Compound; System; Theory; Remark; Result
OH-terminated amorphous HfO₂ (6.7 OH nm⁻²); "reaction [C3H4F3S]* + Hf(NMe2)4 → NMe2* + [C3H4F3S]Hf(NMe2)3 (Hf(NMe2)4 = tetrakis(dimethylamido)hafnium) at a full inhibitor layer of CF3C2H4SH (bound by CF3C2H4SH + OH* → C3H4SF3* + H2O; 3.3 per nm²), 1.19 nm² cell"; ωB97M-V//r2SCAN+rVV10; "not checked against measurements; one patch of a glass that a learned potential made"; "ΔE_rxn (separated reactants → adsorbed products) -0.83 eV; net reaction energy with reactants and products at infinite separation 0.06 eV"
clean TiN(100) surface; "reaction Si2Cl6 → SiCl3* + SiCl3* at a full inhibitor layer of butanethiol (bound by BuSH → C4H9S* + ½ H2; 5.6 per nm²), less one molecule per cell,, 1.78 nm² cell"; rev-vdW-DF2//r2SCAN+rVV10; "not checked against measurements; from a constrained structure, not a true saddle; the reference layer relaxed to a lower form"; "energy of the transition state with respect to the separated reactants 3.04 eV; E_a from the adsorbed state 3.45 eV; shift of the transition-state energy by the inhibitor, inhibited less uninhibited surface, each at its best site 5.33 eV"